PBE+D3(BJ) run on ordered W0.5Mo0.5S0.75Se1.25 (P3m1, no. 156) finished: formation energy = -0.75 eV/atom
SevenNet-l3i5 (machine-learned potential) run on ordered Sn0.625Ge0.375O (Cm, no. 8) (remark: doubtful: it includes the strain energy of another functional's geometry) finished: formation energy = -1.18 eV/atom
PET-OMat-S (machine-learned potential) run on boron nitride (BN) (F-43m, no. 216) (remark: doubtful: it includes the strain energy of another functional's geometry) finished: formation energy = -1.27 eV/atom; vs measured: formation enthalpy -266.8 kJ/mol (cubic (c-BN), 298 K, fluorine combustion calorimetry)
LAK run on ordered Sn0.5Ge0.125Si0.375 (Pmm2, no. 25) (remark: doubtful: it includes the strain energy of another functional's geometry) finished: formation energy = 0.18 eV/atom